First-principles data

P replacing Ni at the coincidence interface joining the Si-terminated (111) face of NiSi₂ to the N-terminated (111) face of TiN, one solute atom per 0.88 nm², matched at 7:12 surface cells, rotated by 10.9°, TiN strained by -2.8% and -2.8%
functional: RPBE
remark: not checked against measurements; an idealized interface, with no sites tried inside the TiN
minimum segregation energy over all sites, relative to a substitutional site in bulk NiSi₂ (negative if bound): -2.20 eV